DFT results

r2SCAN+rVV10 and HSE06 gives Mg4MnTe4S (I-4) a static dielectric constant of 7.4.
DFT (r2SCAN) predicts that ScIn2F6 (P-1) (remark: has imaginary modes; may be too low, without LO-TO splitting) has a highest phonon frequency of 589 cm-1.